DFT results

SevenNet-0 (machine-learned potential) gives Cl_{S} (7-fold site) in Na2PtS2 (Cmc2_1) (substituted fraction x = 1/12) a substitution energy of -0.29 eV.